First-principles data

crystal & space group & system & method & remark & work function [eV] \\
\hline
(11$\bar{2}$0) FeYGe$_2$ surface & R$\bar{3}$m & film 4.0 angstroms in thickness & r²SCAN & not the ground state & 4.3 \\
Sc3Pd2Al3Si & P-62m & (10-10) surface, 12.2 Å film & BLYP & - & 3.2 \\
Nb$_2$CuSe$_6$ & C2/m & 2D sheet, 2 layers thick & vdW-DF-cx & - & 5.2 \\
(0001) Mo$_3$Nb surface & R$\bar{3}$m & film 5.5 angstroms in thickness & GGA-PBEsol & - & 3.9 \\
Rh3GeBi2 & Cmc21 & (100) surface, 5.8 Å film & rev-vdW-DF2 & - & 4.3 \\
(001) NiScMg surface & Cmcm & film 7.5 angstroms in thickness & r2SCAN+rVV10 & - & 3.7 \\
BaMg2Si2 & I4/mmm & (100) surface, 11.5 Å film & vdW-DF-cx & - & 2.7 \\
(100) Al$_3$Ga$_2$O$_8$ surface & C2/m & film 9.0 angstroms in thickness & r2SCAN+D3(BJ) & - & 7.1 \\
U2W & I4/mmm & (100) surface, 8.5 Å film & r2SCAN+SOC & - & 3.3 \\
La4YAu5 & P4/mmm & (110) surface, 7.8 Å film & r²SCAN & - & 3.0 \\
BaPdCuSb2 & P4/nmm & (100) surface, 7.0 Å film & r2SCAN+SOC & - & 3.9 \\
Cu$_2$YSi$_2$ & - & thin (100)-oriented layer, t ≈ 8 Å, outermost Cu atoms replaced with Ag & r²SCAN & - & 4.4 \\